Calculated properties

| formula | symmetry | theory | net spin moment [Bohr magnetons per atom] |
|---|---|---|---|
| O₁₂Sr₄Ti₃Zn | Im-3m, cubic | r²SCAN | 0.10 |